r2SCAN+rVV10 predicts that Br8NOs2 in No. 12 has an average net Bader charge per Os atom of 1.37 e, an average net Bader charge per N atom of -0.70 e and an average net Bader charge per Br atom of -0.25 e.

DFT (r2SCAN) gives Co2PaZr in No. 38 an average net Bader charge per Pa atom of 1.04 e, an average net Bader charge per Zr atom of 1.42 e and an average net Bader charge per Co atom of -1.23 e.